Simulation summary

Q: What does r2SCAN+U give for LiV(PO₄)F (lithium vanadium fluorophosphate) (P1̄)?
A: The mean Bader charge (Li) is 0.92 e, the mean Bader charge (V) is 2.08 e, the mean Bader charge (P) is 3.89 e, the mean Bader charge (O) is -1.53 e and the mean Bader charge (F) is -0.78 e.

Task: estimate the r2SCAN+rVV10 result for ordered BiOI₀.₂₅Cl₀.₇₅ (P4mm).
Answer: mean Bader charge (Bi) 1.90 e, mean Bader charge (O) -1.24 e, mean Bader charge (I) -0.52 e and mean Bader charge (Cl) -0.71 e

Q: What does r2SCAN+rVV10 give for IS₄U (P1̄)?
A: The mean Bader charge (U) is 2.04 e, the mean Bader charge (S) is -0.41 e and the mean Bader charge (I) is -0.39 e.

Task: estimate the r2SCAN meta-GGA result for ordered Zr₀.₅Ti₁.₅Pd (P4mm).
Answer: mean Bader charge (Zr) 0.52 e, mean Bader charge (Ti) 0.86 e and mean Bader charge (Pd) -1.47 e

Task: estimate the r2SCAN meta-GGA result for Ag₂LaSn₂ (C2/m).
Answer: mean Bader charge (La) 1.49 e, mean Bader charge (Ag) -0.37 e and mean Bader charge (Sn) -0.37 e

Task: estimate the r2SCAN meta-GGA result for F₄RaSr (I4₁/amd).
Answer: mean Bader charge (Ra) 1.74 e, mean Bader charge (Sr) 1.73 e and mean Bader charge (F) -0.87 e

Task: estimate the r2SCAN meta-GGA result for BaGaNdO₇Zn₃ (P6₃mc).
Answer: mean Bader charge (Ba) 1.61 e, mean Bader charge (Nd) 2.23 e, mean Bader charge (Zn) 1.26 e, mean Bader charge (Ga) 1.89 e and mean Bader charge (O) -1.36 e

Task: estimate the r2SCAN+U result for Ca₂CrO₆Ti (P2₁/c).
Answer: mean Bader charge (Ca) 1.60 e, mean Bader charge (Cr) 2.10 e, mean Bader charge (Ti) 2.36 e and mean Bader charge (O) -1.28 e

Q: What does r2SCAN meta-GGA give for Cu₃Er₂KSe₅ (Cmcm)?
A: The mean Bader charge (K) is 0.83 e, the mean Bader charge (Er) is 1.86 e, the mean Bader charge (Cu) is 0.35 e and the mean Bader charge (Se) is -1.12 e.

Task: estimate the r2SCAN+U+rVV10 result for Br₇Cr₂Cs₂Rb (I4/mmm).
Answer: mean Bader charge (Cs) 0.84 e, mean Bader charge (Rb) 0.87 e, mean Bader charge (Cr) 1.26 e and mean Bader charge (Br) -0.72 e

Task: estimate the r2SCAN meta-GGA result for Ca3Au3Sn2 (Cmcm).
Answer: mean Bader charge (Ca) 1.41 e, mean Bader charge (Au) -1.33 e and mean Bader charge (Sn) -0.13 e

Q: What does r2SCAN meta-GGA give for Cr₂K₂O₈Pb (R3̄m)?
A: The mean Bader charge (K) is 0.88 e, the mean Bader charge (Pb) is 1.59 e, the mean Bader charge (Cr) is 2.17 e and the mean Bader charge (O) is -0.96 e.